Simulation summary

Al₂CuAsSe₂ (No. 119) by r2SCAN meta-GGA → volume 22.0 Å³ per atom
Mn₅MgO₈ (No. 119) by Boltzmann equation in the hybrid HSE06 (remark: without scattering by spins) → ratio of the best direction's lattice thermal conductivity to the worst's at 300 K by the Boltzmann equation in HSE06 1.83, lattice thermal conductivity in its worst direction at 300 K by the Boltzmann equation in HSE06 8.83 W/(m K), mean lattice thermal conductivity in HSE06 at 300 K 13.72 W/(m K)
Ti₃O₄ (No. 139), (100)-oriented surface by r2SCAN meta-GGA → surface energy 1.08 J/m²
Hg₁₂K (No. 204) by Meep, on r²SCAN → wire-grid extinction ratio at 248 nm 12.4 dB, wire-grid transmittance at 248 nm 40 %